HSE06 gives V_O near the m-ZrO2(001)/a-SiO2 interface (1.8 Å into the monoclinic ZrO2 from interface 2, at a site bonded to 3 Zr, Fermi level at the VBM of monoclinic ZrO2, against O2 molecules) (remark: one site in one model; not checked against measurements) an E_form(q = +1) of 2.25 eV, an E_form(q = 0) of 6.43 eV, an E_form(q = -1) of 11.65 eV and an E_form(q = -2) of 16.97 eV.